DFT-PBEsol run on Ba3SrMg4 [P4/mmm] finished: average DOS within approximately ±0.4 eV of the Fermi level = 0.953 states/eV per atom
HISS run on Sc2CoAl8 [P4/mmm], neutral Al interstitial, 33-atom cell finished: average DOS within approximately ±0.4 eV of the Fermi level = 0.273 states/eV per atom
MS1 run on Zr2PtGa2 [P4/mbm] finished: average DOS within approximately ±0.4 eV of the Fermi level = 0.385 states/eV per atom
TM run on ordered Sn0.25Ge0.625Si0.125 [Pm], substitutional arsenic on the tin site (next to 2 Ge and 2 Si), x_As = 12.5% finished: average DOS within approximately ±0.4 eV of the Fermi level = 0.190 states/eV per atom